Simulation summary

With DFT (r2SCAN), we obtain for Cd₂STe in Cm, monoclinic a calculated band gap of 0.58 eV.
Calculations on 1T-ZrSe2 in P-3m1 (on the lattice of SnSe2) with hybrid DFT (HSE06) yield a calculated band gap of 0.83 eV. When unstrained ZrSe2 (C6 (CdI2 type), P-3m1) is measured, the optical gap is 1.2 eV (298 K).
With rev-vdW-DF2, we obtain for Ge₂C in I4/mmm, tetragonal a volume of 15.0 Å³/atom.
Calculations on LaYO3 in P-3m1 (+0.5% biaxial strain in the (10-10) plane) with MACE-MPA-0 (machine-learned potential) yield a lowest optical phonon at the zone centre (negative if imaginary) of 66.18 cm⁻¹.
Calculations on MnFeNi6 in P4/mmm with LAK yield a density of states within about 0.2 eV of the Fermi level of 0.356 states/eV per atom, a spin polarisation near the Fermi level of -17.71 % and a largest spin moment on one atom of 3.709 μB.
Calculations on CuPt-type Ga₂AsSb (at the lattice parameters of Al₂AsSb) with rSCAN yield a calculated band gap of 0.00 eV. In experiments on unstrained GaAs0.5Sb0.5 (alloy, F-43m), the band gap is 0.81 eV.
Calculations on antiperovskite Ca₃PbO in Pm-3m, cubic with AM05 (remark: without LO-TO splitting) yield a top optical phonon of 285 cm-1.
Calculations on InGaS₂ in P6₃mc, hexagonal with r2SCAN+rVV10 yield a mean electron mass of 0.19 m_e.